Simulation summary

formula	symmetry	case	functional	hole effective mass (harmonic mean over directions) [m₀]
WSSe	P-3m1	under uniaxial strain of +1% in the [11-20] direction	LDA	0.736